Computed values

Task: estimate the SevenNet-l3i5 (machine-learned potential) result for the F_O defect (site 2 of 2) in 9R-barium ruthenate (R-3m, no. 166) (substitution level 1/18).
Answer: substitution energy -1.03 eV

Q: What does r2SCAN give for the Al_Si defect in magnesium lanthanum rhodium silicide MgLaRhSi2 (I-4m2, no. 119) (substitution level 1/10)?
A: The substitution energy is 0.85 eV.

Task: estimate the r2SCAN result for the Ga_Cd defect (site 1 of 6) in Cd6ZnS2Se5 (R3m, no. 160) (substitution level 1/24) (remark: doubtful).
Answer: substitution energy 0.96 eV

Q: What does LDA give for the Cd_Zn defect in copper zinc germanide Cu9Zn2Ge (P4/mmm, no. 123) (substitution level 1/8) (remark: doubtful: it includes the strain energy of another functional's geometry)?
A: The substitution energy is 0.71 eV.

Q: What does SevenNet-0 (machine-learned potential) give for the Mo_V defect in vanadium (Im-3m, no. 229) (substitution level 1/32)?
A: The substitution energy is -0.42 eV.

Task: estimate the r²SCAN+D3(BJ)-ATM result for the As_S defect (site 4 of 4) in W3MoS4Se2Te2 (P3m1, no. 156) (substitution level 1/16) (remark: doubtful: it includes the strain energy of another functional's geometry).
Answer: substitution energy 1.70 eV

Task: estimate the r²SCAN+D3(BJ)-ATM result for the Si_Sb defect (site 3 of 6) in indium gallium antimonide InGa2Sb3 (P3m1, no. 156) (substitution level 1/18).
Answer: substitution energy 0.89 eV

Q: What does r2SCAN give for the Ge_O defect (4-fold site) in orthorhombic perovskite YGaO3 (substitution level 1/24)?
A: The substitution energy is 10.12 eV.

Q: What does r²SCAN+rVV10 give for the Li_Cu defect in palladium copper antimonide PdCu4Sb (F-43m, no. 216) (substitution level 1/16) (remark: doubtful: it includes the strain energy of another functional's geometry)?
A: The substitution energy is -0.40 eV.

Task: estimate the HSE06 result for the Cu_Ir defect in intermetallic TiIrCoAl (P4mm, no. 99) (substitution level 1/8) (remark: doubtful: it includes the strain energy of another functional's geometry).
Answer: substitution energy 1.52 eV

Task: estimate the MACE-MPA-0 (machine-learned potential) result for the Ir_Rh defect in intermetallic WRh3 (P63/mmc, no. 194) (substitution level 1/18).
Answer: substitution energy -0.14 eV

Task: estimate the SevenNet-l3i5 (machine-learned potential) result for the As_Si defect (site 1 of 5) in vanadium cobalt nickel silicide VCo2NiSi5 (P3m1, no. 156) (substitution level 1/20).
Answer: substitution energy 0.31 eV